Simulation summary

compound, case, functional, remark, final-state (screening) contribution to the Al 2p3/2 binding energy shift from the substrate line [eV]
AlN(0001) slab with three F adatoms per four first-layer Al atoms, "surface Al atom (bonded to F and 3 N; 1.7 Å below the adsorbate-free surface's top heavy atom; one of 3 alike) beside intact adsorbed SiMe3(NMe2), coverage 1.00 per nm²", r2SCAN ΔSCF on r2SCAN+rVV10 geometries, "its lab check passed, but had no case like this; the slab has an unscreened polarization field; a bond of the surface opens", 0.38